## Fe₄CoAl (space group #123)
r2SCAN results
volume-normalized absorption cross section of a small nanosphere in water (400–700 nm): 15 μm²/μm³
volume-normalized absorption cross section of a small nanosphere in water (700–1350 nm): 5.4 μm²/μm³